Computed values

formation of CO2* and adsorbed atomic carbon from CC(O)O* on ruthenium (10-15) precovered with O at an areal density of 14.8 at./nm², 1.35 nm² cell | optB88-vdW//rev-vdW-DF2 (remark: the same calculation in rev-vdW-DF2 missed its lab check on clean surfaces' barriers; the layer rearranges into a higher form than its reference, and a lower one may exist; the search may have missed a lower arrangement of the layer; it binds differently on the clean surface) | ETS(covered) − ETS(clean), both relative to the gas phase: 3.11 eV